Simulation summary

ScAlCr2S6 (R3)
functional: r²SCAN
effective mass of electrons: 1.00 m_e

C$_{14}$H$_{15}$BrN$_2$O (P2$_1$)
functional: r2SCAN+rVV10
effective mass of electrons: 6.30 m_e

C$_3$H$_{14}$FInN$_2$O$_6$P$_2$ (P$\bar{1}$)
functional: r2SCAN+rVV10
effective mass of electrons: 1.80 m_e

C$_{11}$H$_{20}$N$_2$O (P2$_1$)
functional: r2SCAN+rVV10
effective mass of electrons: 2.00 m_e

BaV$_2$O$_2$F$_8$ (P$\bar{1}$)
functional: r2SCAN+rVV10
effective mass of electrons: 15.00 m_e

rubidium potassium lithium bromide (Rb$_4$K$_3$LiBr$_8$) (R$\bar{3}$m)
functional: r2SCAN+rVV10
effective mass of electrons: 0.39 m_e

C$_{10}$H$_5$ClO$_3$ (P$\bar{1}$)
functional: r2SCAN+rVV10
effective mass of electrons: 7.30 m_e

magnesium nickel oxide (MgNiO$_2$) (I4$_1$/amd)
functional: r2SCAN+U
effective mass of electrons: 2.30 m_e

LiTlNiF6 (P42nm)
functional: r2SCAN+U
effective mass of electrons: 0.68 m_e

X1-La$_2$SiO$_5$
functional: r²SCAN
effective mass of electrons: 24.00 m_e

SrMnO$_2$I (Cmcm)
functional: r2SCAN+U
effective mass of electrons: 2.60 m_e

Lu$_4$N$_2$S$_3$ (C2/m)
functional: r²SCAN
effective mass of electrons: 0.97 m_e

Ba$_3$V$_2$Se$_3$S$_4$ (P6$_3$)
functional: r2SCAN+rVV10
effective mass of electrons: 4.60 m_e

C9H9NO3S (P-1)
functional: r2SCAN+rVV10
effective mass of electrons: 5.70 m_e

yttrium silver chromium oxide (YAgCr$_2$O$_8$) (I$\bar{4}$m2)
functional: r²SCAN
effective mass of electrons: 1.70 m_e

barium zirconium sulfide (BaZrS$_3$) (C2/m)
functional: r2SCAN+rVV10
effective mass of electrons: 0.32 m_e